{"formula": "Imma SiB3(010) on P4/nmm BiOI(001)", "xc": "r2SCAN+rVV10 with HSE06 band edges", "valence band offset E_v(SiB3) − E_v(BiOI) [eV]": 1.74, "conduction band offset E_c(SiB3) − E_c(BiOI) [eV]": 1.92}